- an isolated pair of neutral Lu atoms, lowest electronic state found, spin-unrestricted: scalar-relativistic r2SCAN number of unpaired electrons (n_α − n_β) at r = 0.4 Å 2, number of unpaired electrons (n_α − n_β) at r = 0.45 Å 2, number of unpaired electrons (n_α − n_β) at r = 0.5 Å 2, number of unpaired electrons (n_α − n_β) at r = 0.6 Å 0.00, number of unpaired electrons (n_α − n_β) at r = 0.7 Å 2, number of unpaired electrons (n_α − n_β) at r = 0.8 Å 2
- an isolated pair of neutral Hf and Hg atoms, lowest electronic state found, spin-unrestricted: scalar-relativistic CCSD(T) (remark: unlike r2SCAN's) number of unpaired electrons (n_α − n_β) at r = 1.8 Å 2, number of unpaired electrons (n_α − n_β) at r = 2 Å 2